r2SCAN meta-GGA run on MgCuAgI4 in Aem2 finished: ΔEf = -0.78 eV atom⁻¹
r2SCAN meta-GGA run on ordered NbW₀.₂₅Mo₀.₇₅ in I4/mmm, #139, I4/mmm-type order, 42% pairs of dissimilar atoms finished: ΔEf = -0.11 eV atom⁻¹
rev-vdW-DF2 run on Ba2SOCl2 in C2 finished: ΔEf = -2.34 eV atom⁻¹
DFT (PBEsol) run on Mg₂Zn₅O₇ in Imm2, #44, Imm2-type order, 43% pairs of dissimilar atoms finished: ΔEf = -1.83 eV atom⁻¹